{"compound": "tetragonal YNbO4", "space_group": "I4_1/a", "system": "-1% biaxial strain in the (001) plane", "method": "DFT (PBEsol)", "strong-absorption edge at α = 10 × 10⁴ cm⁻¹ [eV]": 4.305, "R(589 nm) [%]": 16.94, "n(589 nm)": 2.399, "589 nm extinction coefficient": 0.000, "n(193 nm)": 2.635, "193 nm extinction coefficient": 0.983}